Calculated properties

| Crystal | Symmetry | Case | Theory | Remark | Result |
|---|---|---|---|---|---|
| Zn2MgSe3 | No. 9 | for T = 600 K | r²SCAN | - | lattice heat conductivity 5.1 W/(m·K); lattice thermal conductivity without isotope scattering 5.2 W/(m·K); lattice thermal conductivity κL for 100 nm grains 3.0 W/(m·K); lattice heat diffusivity 3.0 mm²/s; CV/V 1.71 MJ/(m³ K); specific-heat-weighted anharmonic phonon linewidth in percent of frequency 2.4 |
| α-Zr | P63/mmc | at 600 K | r²SCAN | metallic, and in good metals electrons carry most of the heat; by r2SCAN, their part is 17 W/(m K) at 300 K; the lattice part leaves out scattering by electrons, so may be too high | lattice heat conductivity 6.0 W/(m·K); lattice thermal conductivity without isotope scattering 6.2 W/(m·K); lattice thermal conductivity κL for 100 nm grains 5.3 W/(m·K); lattice heat diffusivity 3.5 mm²/s; CV/V 1.75 MJ/(m³ K); specific-heat-weighted anharmonic phonon linewidth in percent of frequency 2.8 |
| La2PN | P2/c | at 600 K | r²SCAN | - | a-axis lattice thermal conductivity 1.4 W/(m·K); b-direction phonon thermal conductivity kph 1.4 W/(m·K); lattice thermal conductivity along [001] 2.4 W/(m·K) |
| ZnMnSnO4 | P4122 | at 600 K | r2SCAN+U | - | lattice heat conductivity 3.3 W/(m·K); lattice thermal conductivity without isotope scattering 3.3 W/(m·K); lattice thermal conductivity κL for 100 nm grains 2.4 W/(m·K); lattice heat diffusivity 1.0 mm²/s; CV/V 3.21 MJ/(m³ K); specific-heat-weighted anharmonic phonon linewidth in percent of frequency 5.6 |
| ordered CuIn0.5Ga0.5Te2 | No. 82 | for T = 300 K | r2SCAN+rVV10 | - | a-axis lattice thermal conductivity 8.7 W/(m·K); b-direction phonon thermal conductivity kph 8.7 W/(m·K); lattice thermal conductivity along [001] 8.1 W/(m·K) |
| SmKS2 | No. 166 | for T = 600 K | r2SCAN+rVV10 | - | a-axis lattice thermal conductivity 2.7 W/(m·K); b-direction phonon thermal conductivity kph 2.7 W/(m·K); lattice thermal conductivity along [001] 1.3 W/(m·K) |
| YCuZnP2 | P3m1 | at 600 K | r²SCAN | - | lattice heat conductivity 2.4 W/(m·K); lattice thermal conductivity without isotope scattering 2.5 W/(m·K); lattice thermal conductivity κL for 100 nm grains 2.0 W/(m·K); lattice heat diffusivity 1.1 mm²/s; CV/V 2.29 MJ/(m³ K); specific-heat-weighted anharmonic phonon linewidth in percent of frequency 4.0 |
| InNiTeO6 | No. 102 | for T = 600 K | r2SCAN+U | - | a-axis lattice thermal conductivity 4.2 W/(m·K); b-direction phonon thermal conductivity kph 4.2 W/(m·K); lattice thermal conductivity along [001] 4.1 W/(m·K) |
| FeCr2O4 | I41/amd | at 600 K | r2SCAN+U | - | a-axis lattice thermal conductivity 8.4 W/(m·K); b-direction phonon thermal conductivity kph 8.4 W/(m·K); lattice thermal conductivity along [001] 8.2 W/(m·K) |
| HfCuKSe2S | No. 63 | for T = 300 K | r²SCAN | - | a-axis lattice thermal conductivity 3.2 W/(m·K); b-direction phonon thermal conductivity kph 0.62 W/(m·K); lattice thermal conductivity along [001] 3.0 W/(m·K) |
| Ga4SnSb2Se | I-42m | at 600 K | r2SCAN+rVV10 | - | a-axis lattice thermal conductivity 5.2 W/(m·K); b-direction phonon thermal conductivity kph 5.2 W/(m·K); lattice thermal conductivity along [001] 4.3 W/(m·K) |
| V2Cs3Cl9 | No. 194 | for T = 300 K | r2SCAN+U+rVV10 | - | a-axis lattice thermal conductivity 0.62 W/(m·K); b-direction phonon thermal conductivity kph 0.62 W/(m·K); lattice thermal conductivity along [001] 0.54 W/(m·K) |
| Zn2(PO4)(OH) | P-1 | at 300 K | r²SCAN | - | lattice heat conductivity 3.5 W/(m·K); lattice thermal conductivity without isotope scattering 3.5 W/(m·K); lattice thermal conductivity κL for 100 nm grains 2.3 W/(m·K); lattice heat diffusivity 1.4 mm²/s; CV/V 2.49 MJ/(m³ K); specific-heat-weighted anharmonic phonon linewidth in percent of frequency 3.4 |
| CuYCaTeS2 | No. 63 | for T = 300 K | r²SCAN | - | lattice heat conductivity 2.9 W/(m·K); lattice thermal conductivity without isotope scattering 2.9 W/(m·K); lattice thermal conductivity κL for 100 nm grains 2.2 W/(m·K); lattice heat diffusivity 1.8 mm²/s; CV/V 1.59 MJ/(m³ K); specific-heat-weighted anharmonic phonon linewidth in percent of frequency 2.3 |
| Ta3S2 | Aem2 | at 300 K | r²SCAN | metallic, and in good metals electrons carry most of the heat; the lattice part leaves out scattering by electrons, so may be too high | lattice heat conductivity 13 W/(m·K); lattice thermal conductivity without isotope scattering 13 W/(m·K); lattice thermal conductivity κL for 100 nm grains 6.6 W/(m·K); lattice heat diffusivity 6.5 mm²/s; CV/V 2.04 MJ/(m³ K); specific-heat-weighted anharmonic phonon linewidth in percent of frequency 0.32 |
| AlNi2Zr2Sb | No. 122 | for T = 300 K | r²SCAN | - | a-axis lattice thermal conductivity 12 W/(m·K); b-direction phonon thermal conductivity kph 12 W/(m·K); lattice thermal conductivity along [001] 11 W/(m·K) |